Crystal; Case; Functional; net Bader charge of the reacting Si atom at the TS [e]; net Bader charge of the reacting Mo atom at the TS [e]
α-cristobalite SiO2(101) with 4.9 Q³ silanols per nm²; "reaction O-[C3H9Si]* + MoO2Cl2 → O-MoOCl2(O[C3H9Si])* at a full inhibitor layer of (dimethylamino)trimethylsilane (bound by SiMe3(NMe2) + H* → SiC3H9* + C2H7N; 2.5 per nm²), in-plane cell area 1.63 nm²"; r2SCAN+rVV10; 2.95; 2.55